According to EAM (force field), Co10AgPd3 intermetallic (Pm) has a G_VRH of 57.76 GPa, a VRH Young's modulus of 155.9 GPa, an ω_max(Γ) of the simulation cell of 291.8 1/cm, a Co5Pd2–Co5Ag2 mixing energy (R-3m endmembers as reference) of 6.538 meV per atom, a Hill-averaged Poisson ratio of 0.349 and a vL (polycrystal) of 5.103 km s⁻¹.
According to r2SCAN meta-GGA, scheelite-type NaO4I (I41/a) has a theoretical minimum vertical band gap of 2.686 eV.